Computed values

KRb3Pt2H4 [P-4m2] (-0.8% uniaxial strain along [100]) was studied in DFT (r2SCAN), where its lowest optical phonon frequency at Γ (imaginary shown as negative) equals 34.38 1/cm, its ⟨ε∞⟩ equals 3.223 and its directionally averaged long-wavelength refractive index equals 1.795.
Within WC, Sr2AuAs [Fm-3m] (keeping the Ba2AuAs lattice) is found to have a lowest optical phonon frequency at Γ (imaginary shown as negative) of 50.67 1/cm.
SiO2 [Pbca] was studied in DFT (PBEsol), where its lowest optical phonon frequency at Γ (imaginary shown as negative) equals 204.3 1/cm, its ⟨ε∞⟩ equals 3.428 and its directionally averaged long-wavelength refractive index equals 1.851. Experiment gives SiO2 (amorphous, silica glass) a refractive index of 1.459 (fibre). Experiment gives SiO2 (α-quartz, P3121) an electronic permittivity of 2.4.
Within hybrid DFT (HSE06), Ir2Si [Fm-3m] is found to have a lowest optical phonon frequency at Γ (imaginary shown as negative) of 155.3 1/cm.
Lu2CrO6 [I-42m] was studied in hybrid DFT (HSE06), where its lowest optical phonon frequency at Γ (imaginary shown as negative) equals 76.58 1/cm.
Within DFT (r2SCAN), Ni2TiAl [Fm-3m] is found to have a lowest optical phonon frequency at Γ (imaginary shown as negative) of 114.7 1/cm.
HfZrNbTe6 [P3m1] was studied in r²SCAN+rVV10, where its lowest optical phonon frequency at Γ (imaginary shown as negative) equals 19.75 1/cm.
Within DFT (PBEsol), Mg2Pb3S3Se2 [R-3m] is found to have a lowest optical phonon frequency at Γ (imaginary shown as negative) of 36.70 1/cm.
ordered Cd0.75Hg0.25S0.5Se0.5 [P3m1] was studied in DFT (r2SCAN), where its lowest optical phonon frequency at Γ (imaginary shown as negative) equals 21.29 1/cm, its Tr(κL)/3 at room temperature equals 1.651 W/(m·K), its phonon thermal conductivity κph in the plane normal to c at room temperature equals 1.978 W/(m·K), its lattice contribution to the c-axis thermal conductivity at room temperature equals 0.998 W/(m·K) and its average lattice thermal conductivity of the isotopically pure crystal at room temperature equals 1.682 W/(m·K).
I8BrCl3 [P1] was studied in rVV10, where its lowest optical phonon frequency at Γ (imaginary shown as negative) equals 16.31 1/cm.
D019 Ti3Sn was studied in CHGNet 0.3.0 (machine-learned potential), where its lowest optical phonon frequency at Γ (imaginary shown as negative) equals 65.39 1/cm.
Hf2TaMo3 [P4mm] was studied in PET-OMat-S (machine-learned potential), where its lowest optical phonon frequency at Γ (imaginary shown as negative) equals 51.01 1/cm.
Within GFN1-xTB (tight binding), ordered Sn0.2Ge0.8 [Imma] is found to have a lowest optical phonon frequency at Γ (imaginary shown as negative) of 33.82 1/cm.
Within hybrid DFT (HSE06), Ga2Sb [P63/mmc] (+2.4% uniaxial strain along [0001]) is found to have a lowest optical phonon frequency at Γ (imaginary shown as negative) of -37.98 1/cm.
Within hybrid DFT (HSE06), Mg3Ga [Pm-3m] is found to have a lowest optical phonon frequency at Γ (imaginary shown as negative) of 133.5 1/cm.
Cu2RhAl3 [Cmmm] was studied in DFT (PBEsol), where its lowest optical phonon frequency at Γ (imaginary shown as negative) equals 69.38 1/cm.